Q: What does rev-vdW-DF2 give for detachment of acac from BH in BHOC(CH₃)(CHC(CH₃)(O))* on Mo(321), with both fragments remaining adsorbed (acac: acetylacetonate)?
A: The boron-oxygen distance in the activated complex (bond being broken) is 1.94 Å, the TS imaginary mode frequency with a frozen slab (absolute value) is 231 cm⁻¹, the net Bader charge of the adsorbate at the transition state is -1.77 e and the E_ZPE(TS) − E_ZPE(IS) is -0.02 eV.